crystal & system & functional & remark & r(Sn_attacked–O_leaving) [angstrom] & Sn–H distance (attacked atom to the molecule's attacking atom) [angstrom] & distance between the attacking H of the molecule and the transferred H [angstrom] & distance between the leaving O and the transferred H [angstrom] \\
\hline
SnO$_{2}$ (amorphous) & reaction Sn-O + H2 → Sn-H + H-O of one molecule with one Sn-O bond, at one 1.93 Å bond picked for a low transition state and for a low product, with the attacked Sn bonded to 5 O, and the leaving O to 2 Sn at an angle of 128° to the bond, in the product & r2SCAN+rVV10 & a learned potential made the glass; reducing the cations instead may be far more favourable; the attacked bond doesn't fully break & 2.10 & 1.75 & 2.74 & 0.98 \\